Calculated properties

When the (010) surface of Sr5N2S2 [C2/m] (7.3 Å film) is calculated with LDA, the computed Eg (direct) is 0.636 eV.
When orthorhombic Sn2Sr3Zn2 [Immm, no. 71] is calculated with PBEsol, the compression modulus is 38 GPa.